K2Si4S9 [P1]
functional: DFT (r2SCAN)
density: 2.22 g/cm³
cohesive energy: 4.05 eV/atom

monoclinic gadolinium cobalt germanide (Gd2CoGe2) [No. 12]
functional: DFT (r2SCAN)
largest atomic moment: 7.28 μB
magnetisation: 0.00 T
size of the spin polarisation at Fermi level: 0.0 %

monoclinic lanthanum iron arsenide (La2Fe2As3) [No. 13]
functional: DFT (r2SCAN)
density: 6.29 g/cm³
energy above competing phases: 82 meV/atom
cohesive energy: 4.68 eV/atom
states at Fermi level: 0.28 per eV per atom

Na2MgBeN2 [Cmc21]
functional: DFT (PBE)
net magnetic moment: 0.00 μB per atom

orthorhombic Nb-Rh-Ir compound NbRhIr [No. 62]
functional: DFT (r2SCAN)
volume: 15.2 Å³ per atom

orthorhombic iron cobalt phosphide (FeCoP2) [No. 26]
functional: DFT (r2SCAN)
formation energy: -0.48 eV per atom

tetragonal manganese chromium rhodium telluride (Mn3CrRh4Te4) [No. 115]
functional: DFT (r2SCAN)
net magnetic moment: 1.29 μB per atom

K2Ga3 [I4/mmm]
functional: hybrid DFT (HSE06)
theoretical least direct gap: 0.87 eV

tetragonal BeCu2SiTe4 [No. 121]
functional: r2SCANh
net magnetic moment: 0.00 μB per atom

monoclinic potassium hafnium sulfide (K2HfS3) [No. 12]
functional: G0W0 with the Bethe-Salpeter equation (from r2SCAN)
energy of the lowest direct exciton by G0W0 and the Bethe-Salpeter equation: 3.62 eV
theoretical binding energy of the exciton that the optical gap counts: 0.53 eV

orthorhombic rubidium hexafluorouranate(IV) [No. 63]
functional: DFT (r2SCAN)
remark: the magnetic order is undecided
largest atomic moment: 1.66 μB
magnetisation: 0.15 T

tetragonal scandium manganese phosphide (ScMn4P2) [No. 136], double counting: fixed, kelvin: 600
functional: PBEsol+DMFT at 600 K with a fixed double counting, paramagnetic
paramagnet's gap by DMFT: 0.0 eV
mass enhancement by DMFT: 2.7
electronic heat capacity coefficient γ by DMFT, per formula unit: 56.2 mJ/(mol K²)
paramagnet's largest lasting local moment along one axis by DMFT: 1.3 μB
largest instantaneous local moment along one axis by DMFT: 2.42 μB